## Si (space group P21/m), (010) surface, 5.8 Å film, hydrogen-capped
r2SCAN meta-GGA results
γ (relative to bulk and molecular H2): 0.099 J/m²

## SiSn (space group I213), (001) surface, 7.1 Å film, hydrogen-capped
DFT-LDA results
remark: doubtful: it includes the strain energy of another functional's geometry
γ (relative to bulk and molecular H2): -0.044 J/m²

## Ge2 Sn1 (001) surface (space group I4_1/amd, No. 141), 4.5 Å thick hydrogen-passivated film
r2SCAN meta-GGA results
γ (relative to bulk and molecular H2): 0.473 J/m²